Calculated properties

[r²SCAN+rVV10] half-Heusler TaCoSb: DOS near E_F (about ±0.2 eV) = 0.977 states/eV per atom, mean Fermi speed = 3.102 10⁵ m/s
[DFT (PBEsol)] FePdNi in Imm2, (010) surface, 3.5 Å film: DOS near E_F (about ±0.2 eV) = 1.321 states/eV per atom, spin polarisation near the Fermi level = -76.26 %, maximum atom-resolved spin moment = 3.034 Bohr magnetons
[DFT (PBE)] vanadium(IV) oxide(R), (100)-oriented surface, film thickness 4.5 Å: DOS near E_F (about ±0.2 eV) = 0.390 states/eV per atom, spin polarisation near the Fermi level = 99.89 %, maximum atom-resolved spin moment = 1.028 Bohr magnetons
[DFT (LDA)] CuNi3Sn2, (001)-cut slab, thickness ≈ 13 Å, indexed as {001} in the underlying tetragonal cell, Al substituted for the outermost Sn: DOS near E_F (about ±0.2 eV) = 0.554 states/eV per atom